Task: estimate the LAK on r²SCAN geometries result for an O atom (bonded to 1 In, 1 Ga and 1 Zn; 2.91 Å from the defect) at interstitial H (charge -1; as a hydroxyl; nearest metals Ga at 2.5 Å, Zn at 2.7 Å, In at 2.8 Å, In at 3.1 Å and In at 3.1 Å) in low-density amorphous InGaZnO4 (4.75 g/cm³) (remark: such values missed their lab check; a learned potential made the glass; metals trap two of the electrons, and in HSE06 such forms are almost never as stable as charge +1; includes a lasting rearrangement of the glass; the sign means little, as η is near 1).
Answer: quadrupole coupling C_Q of ¹⁷O 4.70 MHz